DFT results

Calculations on tin zinc oxide (SnZnO2) in P4mm with GGA-PBE (remark: doubtful) yield a hole mass (harmonic mean over directions) of 1.068 m_e.

With GGA-PBEsol, we obtain for HfWTi2O8 in Pmm2 a lowest optical phonon at the zone centre (negative if imaginary) of 29.05 cm⁻¹.

With MACE-MPA-0 (machine-learned potential), we obtain for lanthanum yttrium lutetium oxide (LaYLu2O6) in P-3m1 a lowest optical phonon at the zone centre (negative if imaginary) of 56.91 cm⁻¹.

Calculations on K2SrMn2F8 in R-3m with PBE+U yield a magnetic moment of 0.00 μB per atom.

With r²SCAN, we obtain for Al6N5P in Cm a lattice constant a of 16.91 Å, a lattice constant b of 3.215 Å, a lattice constant c of 5.166 Å, a density of 3.109 g/cm³, a mean distance to the nearest neighbour of 1.920 Å and a β of the conventional cell of 90.38 °.

With HSE, we obtain for half-Heusler YNiBi in F-43m (-3% biaxial strain in the (001) plane) a calculated smallest direct gap of 1.534 eV.

Calculations on WFe2Al intermetallic in Fm-3m with GGA-PBE (remark: not the ground state) yield an elastic constant C12 of 229.2 GPa, an elastic constant C44 of 132.6 GPa, a largest spin moment on one atom of 0.546 μB and a Poisson's ratio (Hill average) of 0.383.

With GGA-PBEsol, we obtain for a 2D form of dibismuth tritelluride an electron affinity of 4.45 eV.

Calculations on Cs3HBr2 in P-6m2 with LDA yield a shear modulus (Hill average) of 5.04 GPa, a Young's modulus (Hill average) of 13.59 GPa, an elastic constant C11 of 17.06 GPa, an elastic constant C12 of 11.53 GPa and an elastic constant C13 of 11.78 GPa.

Calculations on CoNiCu in I4mm (+1% uniaxial strain along [110]) with EAM (force field) yield an energy relative to the unstrained cell of 0.381 meV/atom and a uniaxial stress, positive in tension of 1.093 GPa.

With GGA-PBE, we obtain for Zr2HfGeO8 in P-4m2 (pressurized to 5 GPa) a volume of 10.9 Å³ per atom.

Calculations on yttrium scandium aluminum nitride (YSc2AlN4) in P2/m with GGA-PBEsol yield a formation energy of -1.68 eV per atom.

With MACE-MPA-0 (machine-learned potential), we obtain for lanthanum gadolinium oxide in P3m1 ((0001) biaxial strain, ε = -2%) a volume of 15.2 Å³ per atom.

Calculations on barium rhodium silver arsenide (BaRhAgAs2) in I-4m2 ((001) biaxial strain, ε = +1.5%) with GGA-PBE yield a lattice constant a of 4.496 Å, a lattice constant c of 11.32 Å, a density of 7.228 g/cm³, a mean distance to the nearest neighbour of 2.784 Å, a shortest distance from As to its first shell of neighbours of 2.598 Å and a longest distance from As to its first shell of neighbours of 2.598 Å.

Calculations on Fe5Co4Pd intermetallic in P4/mmm with SevenNet-0 (machine-learned potential) (remark: doubtful: it relaxed to a cell whose proportions differ from the given one's by over 8%) yield a lowest optical phonon at the zone centre (negative if imaginary) of 50.54 cm⁻¹.

In experiments on GaN (wurtzite, P63mc), the hole mass is 0.8 m_e. Calculations on rock-salt GaN in Fm-3m with GGA-PBE yield a hole mass (harmonic mean over directions) of 0.651 m_e.

Calculations on cesium tantalum niobium oxide (Cs2TaNbO6) in Pmm2 ((001) biaxial strain, ε = -3.6%) with GGA-PBE yield an energy relative to the unstrained cell of 29.14 meV/atom and a mean in-plane stress, positive in tension of -6.952 GPa.

With MACE-MPA-0 (machine-learned potential), we obtain for magnesium cadmium zinc oxide (MgCdZn4O6) in P3m1 a shear modulus (Hill average) of 33.97 GPa, a Young's modulus (Hill average) of 92.80 GPa, an elastic constant C11 of 162.3 GPa, an elastic constant C12 of 92.80 GPa, an elastic constant C13 of 85.93 GPa and an elastic constant C33 of 186.6 GPa.

With GGA-PBE, we obtain for dhcp aluminium (remark: doubtful) a mean Fermi velocity of 12.70 10⁵ m/s.

With GGA-PBE, we obtain for barium tungsten oxide (Ba3W2O8) in R-3m (using the Ba3Cr2O8 cell parameters) a mean distance to the nearest neighbour of 2.012 Å and a mean distance from the W site to its 4 nearest neighbours of 1.832 Å.

Calculations on cesium palladium nickel antimonide (Cs4PdNiSb4) in C2/m with GGA-PBEsol yield a formation energy of -0.43 eV per atom.

With GGA-PBE, we obtain for W2SSe3 in P-3m1 (pressurized to 0.5 GPa) a calculated band gap of 0.67 eV.

Calculations on Mg4MnO5 in I4/mmm with GGA-PBE yield a magnetic moment of 0.48 μB per atom.

With GGA-PBEsol, we obtain for copper scandium oxide in R3m a lowest optical phonon at the zone centre (negative if imaginary) of 91.77 cm⁻¹.

With MACE-MPA-0 (machine-learned potential), we obtain for Nb2GeAs in P63/mmc (remark: doubtful: it relaxed to a cell whose proportions differ from the given one's by over 8%) a formation energy of -0.35 eV per atom.

Calculations on Al3Sb2As in I-4m2 with HSE06@PBE yield a calculated band gap of 1.53 eV.

With r²SCAN, we obtain for Hf3SnO8 in Cmmm a volume of 10.7 Å³ per atom.

Calculations on silver tantalum sulfide (AgTaS3) in R3c with HSE06@PBE yield a calculated band gap of 1.53 eV.

Calculations on a sheet of TiSn2S6 with revTPSS (remark: doubtful: it includes the strain energy of another functional's geometry) yield a formation energy of -0.72 eV per atom.

Calculations on Cd4Te3Se in P-43m ((111) biaxial strain, ε = -1%) with HSE yield a calculated smallest direct gap of 1.047 eV.

With GGA-PBEsol, we obtain for CuW3 intermetallic in Fm-3m a density of 17.27 g/cm³, a mean distance to the nearest neighbour of 2.678 Å, a lattice constant a of 6.184 Å and a mean distance from the Cu site to its 8 nearest neighbours of 2.678 Å.

Calculations on Ga2NP in R3m (uniaxial strain ε = -2.4% along [0001]) with SCAN yield a density of states within about 0.2 eV of the Fermi level of 0.045 states/eV per atom.